Computed values

Calculations on Al₃As₂Cd₃SbSe₃ (space group #8) with PET-MAD-S 1.6 (machine-learned potential) yield a shear modulus (Hill average) of 25.47 GPa, a Young's modulus (Hill average) of 66.22 GPa, a highest zone-centre vibration of the computed cell of 338.1 cm⁻¹, an energy of mixing from CdAlAsSe and CdAlSbSe in the R3m structure of 1.499 meV/atom, a Poisson's ratio (Hill average) of 0.300 and a longitudinal speed of sound in a polycrystal of 4.298 km/s.
With PET-OMAD-S (machine-learned potential), we obtain for Cs3Bi3Se5S (space group Cm) a shear modulus (Hill average) of 17.27 GPa, a Young's modulus (Hill average) of 44.04 GPa, a highest zone-centre vibration of the computed cell of 197.2 cm⁻¹, an energy of mixing from CsBiSe2 and CsBiS2 in the R3m structure of 1.151 meV/atom, a Poisson's ratio (Hill average) of 0.275 and a longitudinal speed of sound in a polycrystal of 2.998 km/s.